| compound | system | functional | remark | IE of occupied level 2, numbered from the top with degenerate levels merged [eV] | IE of occupied level 3, numbered from the top with degenerate levels merged [eV] | IE of occupied level 4, numbered from the top with degenerate levels merged [eV] | IE of occupied level 5, numbered from the top with degenerate levels merged [eV] | IE of occupied level 6, numbered from the top with degenerate levels merged [eV] | IE of occupied level 7, numbered from the top with degenerate levels merged [eV] |
|---|---|---|---|---|---|---|---|---|---|
| gaseous Bi(OH)3 | name: trihydroxobismuth | G0W0@ωB97X-D3(BJ)//ωB97X-D3(BJ) | not checked against measurements | 11.3 | 12.4 | 12.5 | 14.5 | 16.2 | 19.8 |
| gaseous TeH(CF3) | name: hydrido(trifluoromethyl)tellurium | G0W0@ωB97X-D3(BJ)//ωB97X-D3(BJ) | not checked against measurements | 11.9 | 13.2 | 15.3 | 16.0 | 17.0 | 18.5 |